Calculated properties

low-density a-InGaZnO4 (ρ = 5.24 g/cm³), In atom (bonded to 5 O; to 4 O without the defect; 2.75 Å from the defect) at interstitial H (charge -1; as a hydroxyl; nearest metals Zn at 2.7 Å, In at 2.8 Å, Ga at 2.8 Å, In at 3.0 Å and Zn at 3.1 Å); r2SCAN (remark: not checked against measurements; a learned potential made the glass; metals trap two of the electrons, and in HSE06 such forms are almost never as stable as charge +1; includes a lasting rearrangement of the glass; without the cell's charged background, about 0.2 eV higher per unit of positive charge; with the core hole its sign may differ); initial-state In 1s binding-energy shift (relative to its element's mean in the defect-free film) 0.02 eV; initial-state In 1s binding-energy shift (relative to the same atom without the defect) -0.43 eV
HfO2 (polar orthorhombic Pca2₁) doped with Ba on 3.12% of the cation sublattice and charge-balanced by vacancies on 1.56% of O sites, epitaxially strained to the (111) plane of the polar phase at 0% biaxial strain, in its own lowest-energy orientation, single Hf31BaO63 SQS; LDA (remark: not checked against measurements); energy relative to the polar Pca21 film 0.0 meV per formula unit
Al (aluminum) [Fm-3m], complex of two manganese atoms replacing two aluminum atoms, 108 atoms in the defect-free supercell; RPBE on rescaled r2SCAN geometries (remark: the same calculation in r2SCAN missed its lab check on indium's pairs in Cu and Ag; takes r2SCAN's k-mesh correction, which is too large for this functional; may not be converged with the k-mesh); binding energy (of the most stable configuration found, positive if they attract) 0.090 eV
otherwise H-covered Si(001)-2×1, reaction CH3* + H* → CH4(g) (recombinative desorption) at neighbouring atoms of two dimers in one row (Si-CH3 and Si-H), 2.36 nm² cell; transition-state theory on ωB97M-V//r2SCAN+rVV10 with a CCSD(T) cluster correction (remark: r2SCAN+rVV10 missed its lab check on barriers; a state with two lone dangling bonds may have a lower, spin-polarized form); log10 of the rate constant of crossing the barrier in s⁻¹ (400 °C) -11.8; log10 of the rate constant of crossing the barrier in s⁻¹ (600 °C) -6.1; log10 of the rate constant of crossing the barrier in s⁻¹ (800 °C) -2.4; log10 of the rate constant of crossing the barrier in s⁻¹ (1000 °C) 0.1
hcp calcium [P6_3/mmc]; r2SCAN + Boltzmann transport; phonon-limited resistivity at 673 K (along a) 15.7 μΩ cm; phonon-limited resistivity at 673 K (along c) 13.0 μΩ cm; phonon-limited resistivity at 673 K (averaged over directions) 14.7 μΩ cm
Cl atom loss from gaseous CH3Cl to form CH3; ωB97M-V//ωB97X-D3(BJ) (remark: not checked against measurements); bond dissociation energy at 0 K 3.59 eV
freestanding (010)-oriented Hf0.5Zr0.5O2 thin film 6 cation layers thick, cut from the ferroelectric orthorhombic Pca2_1 phase, polar axis along c, alternating Hf and Zr planes, 1 HCl adsorbed per 27 Å² surface cell on each side; r2SCAN+rVV10 (remark: not checked against measurements; sensitive to the arrangement of H; the k-mesh can miss a band edge); electron affinity (from the bulk band edge, mean of both faces) 3.69 eV
reaction RhCp(CO)2* → Rh(cyclo[CCHCHCHCH])(CO)2* + H* on Rh(111) precovered with 1.9 (Cp) per nm², 1.57 nm² surface supercell; RPBE//rev-vdW-DF2; activation barrier from the adsorbed reactant 1.06 eV; energy of the transition state relative to the gas-phase reactant 0.12 eV; energy of the transition state less that on the clean surface, both relative to the gas 0.37 eV
amorphous SiCN:H with a hydrogen content of 21 at.% (simulation cell Si46N32C26H28), reaction Si-C + HF → Si-F + H-C of one molecule with one Si-C bond, for one representative 1.91 Å Si–C bond, attacked Si coordinated by 2 N and 2 C, leaving C by 1 H and 3 Si, at 97°, 112° and 127° to the breaking bond; r2SCAN+rVV10 (remark: barely checked against measurements; the glass is a bond-switching model; this glass's gap and easiest reactions may be those of defects; probably about 0.2 eV too low, to judge by coupled cluster on molecules); transition-state energy (relative to the free gas and the empty glass) 1.31 eV; activation barrier (from the molecule's lowest state beside the bond) 1.92 eV
AlCl3 adsorbed on amorphous Al2O3 with 7.2 OH per nm², coverage 0.90 per nm², intact; r2SCAN+rVV10 (remark: one small patch, and a learned potential made the glass; the surface is metastable, as it has a lower form; a bond of the surface opens); deformation energy of the surface 0.39 eV; deformation energy of the adsorbate 0.56 eV; interaction energy of the deformed adsorbate and surface -3.72 eV; nonlocal dispersion term of the adsorption energy -0.34 eV; zero-point energy change on adsorption 0.04 eV; highest harmonic wavenumber of the adsorbate 725 cm-1
ZrSi (zirconium monosilicide) [Cmcm], Si_Zr-V_Zr pair; r2SCAN (remark: this method missed its lab check on diffusion in compounds); effective formation energy (stoichiometric crystal at 300 °C) 5.32 eV
wurtzite AlN alloyed with B and La at 8.33% and 8.33% of the cation sites, respectively, zero external stress, random alloy modelled by one Al40B4La4N48 SQS; PBEsol (remark: the same calculation in r2SCAN+rVV10 missed its lab check); optical permittivity perpendicular to c 5.27; optical permittivity along c 5.35